Computed values

crystal; case; theory; remark; log10 of the uptake rate on TiSi2(001) over that on SiO2 (250 °C); log10 of the uptake rate on TiSi2(001) over that on SiO2 (350 °C)
bare C54-TiSi2(001) versus amorphous SiO2 with 4.1 OH per nm²; initial uptake of (2,4-dimethylpentadienyl)(ethylcyclopentadienyl)ruthenium with no inhibitor, precursor at 10 Pa; transition-state theory on optB88-vdW//r2SCAN+rVV10 (no better than guessing on published processes); "r2SCAN+rVV10 missed its lab check on sticking probabilities; first steps on ideal surfaces, not a film's selectivity; one patch of a glass that a learned potential made; the slab has a lower form; this approach missed its lab check on selectivity; uptake on SiO2 is rough; uptake on TiSi2(001) may be too high"; 4.3; 3.4